Computed values

Compound & Symmetry & System & Theory & DD-RSH-CAM depth of the anion-vacancy donor level below the CBM [eV] & Defect acceptor ionization energy E$_A$ − E$_V$ from DD-RSH-CAM [eV] & Depth of the deepest CTL from the closest band edge (DD-RSH-CAM functional) [eV] \\
\hline
tetragonal Cl4 K2 Sr1 & I$\bar{4}$2d & Va$_{\mathrm{Cl}}$ & the study of a defect in DD-RSH-CAM (on r²SCAN's structures) & 1.82 & 7.68 & 1.82 \\